First-principles data

r2SCAN+rVV10 predicts that the reaction HfCpCl3 → Hf(C5H5)Cl2* + Cl* (HfCpCl3 = trichloro(cyclopentadienyl)hafnium) at a full inhibitor layer of butanethiol (bound by BuSH → C4H9S* + ½ H2; 6.1 per nm²), less one molecule per cell, on Cu(111) (clean surface) (1.48 nm² cell) has a Bader atomic charge of the Cu atom taking part in the reaction, at the transition state of 0.16 e, a Bader atomic charge of the Hf atom taking part in the reaction, at the transition state of 1.89 e and a Bader atomic charge of the Cl atom taking part in the reaction, at the transition state of -0.64 e.